Computed values

rhombohedral PtCoOSe (space group R3m), (11-20) facet, thickness t = 9.2 Å by GGA-PBEsol -> density of states within about 0.2 eV of the Fermi energy 0.844 states/eV per atom
Mn₃Sn, film, in (0001) orientation,, roughly 8 Å in thickness, outermost Mn sites occupied by Fe by GGA-PBE -> density of states within about 0.2 eV of the Fermi energy 0.923 states/eV per atom, spin polarization near the Fermi level 8.16 %, maximum local spin moment 2.091 μB
tetragonal lutetium nickel borocarbide (space group I4/mmm) by GGA-PBEsol -> density of states within about 0.2 eV of the Fermi energy 0.493 states/eV per atom
hexagonal La₃ScGe₃ (space group P-6m2), (11-20) facet, thickness t = 4.7 Å by r²SCAN -> density of states within about 0.2 eV of the Fermi energy 0.586 states/eV per atom
orthorhombic NiSBr (space group Pmmn), atomically thin sheet, 2L by DFT-LDA -> density of states within about 0.2 eV of the Fermi energy 0.627 states/eV per atom
tetragonal GaAl₂ (space group I4/mmm), (001) facet, thickness t = 5.9 Å by GGA-PBE (remark: doubtful) -> density of states within about 0.2 eV of the Fermi energy 0.499 states/eV per atom
tetragonal dinickel boride (space group I4/mcm), (101) facet, thickness t = 6.4 Å by PBE+rVV10L -> density of states within about 0.2 eV of the Fermi energy 0.654 states/eV per atom
L12 Fe3Ni (space group Pm-3m), (111) surface, 4.0 Å film by DFT-LDA -> density of states within about 0.2 eV of the Fermi energy 1.377 states/eV per atom, spin polarization near the Fermi level -59.12 %, maximum local spin moment 2.616 μB
2H-niobium disulfide (space group P6₃/mmc), atomically thin sheet, 4L by rVV10 -> density of states within about 0.2 eV of the Fermi energy 0.956 states/eV per atom
monoclinic TaSnTe₄ (space group P2/m), atomically thin sheet, thickness 1 layer by revPBE (remark: doubtful: the k-mesh, or the interpolation on it, may be too coarse) -> density of states within about 0.2 eV of the Fermi energy 0.253 states/eV per atom
tetragonal cesium superoxide by r²SCAN -> density of states within about 0.2 eV of the Fermi energy 2.135 states/eV per atom, mean Fermi velocity ⟨v_F⟩ 0.945 10⁵ m/s
orthorhombic distrontium cuprate (space group Immm) by GGA-PBEsol -> density of states within about 0.2 eV of the Fermi energy 0.115 states/eV per atom
cubic AgPb (space group Pm-3m) by DFT-LDA -> density of states within about 0.2 eV of the Fermi energy 0.382 states/eV per atom, mean Fermi velocity ⟨v_F⟩ 10.60 10⁵ m/s
trigonal Cu₂ZrP₂ (space group P-3m1), (0001) facet, thickness t = 6.1 Å by LDA (VWN) -> density of states within about 0.2 eV of the Fermi energy 0.196 states/eV per atom
4H-Ag (space group P63/mmc), (0001) surface, 12.1 Å film by WC -> density of states within about 0.2 eV of the Fermi energy 0.289 states/eV per atom
B2 AgCd, (110) facet, thickness t = 11.7 Å by PW91 (remark: doubtful) -> density of states within about 0.2 eV of the Fermi energy 0.361 states/eV per atom